First-principles data

At the r2SCAN+SOC level, the (001) rock-salt InSe surface (11.6 Å thick layer) shows an average DOS within approximately ±0.2 eV of the Fermi level of 0.397 states/eV per atom.
At the r2SCAN+rVV10 level, the (100) CoHfSi surface (space group P4/nmm) (11.1 Å thick layer) shows an average DOS within approximately ±0.2 eV of the Fermi level of 0.650 states/eV per atom.
At the HSE level, molybdenum on the copper site in tetragonal spinel GeCu2O4 (1 in every 8 substituted) (remark: doubtful: it includes the strain energy of another functional's geometry) shows a substitutional energy of 0.0 eV.
According to r2SCAN+rVV10, the (001) NiPd4Fe4 surface (space group I4/mmm) (5.4 Å thick layer) has a magnetic moment per atom of 1.6 Bohr magnetons per atom.